Computed values

[optB88-vdW] La₂RuPd (110) (#225), 12.6 Å film: work function = 3.29 eV
[DFT-PBEsol] NiAl₅, (110)-cut slab, about 8 Å thick: work function = 4.51 eV
[DFT-HSE06] ZrIrPdAl (F-43m), (110) surface, 6.7 Å film: work function = 4.09 eV
[optB88-vdW] Ag2Al7 (P-31m), (11-20) surface, 7.6 Å film: work function = 4.07 eV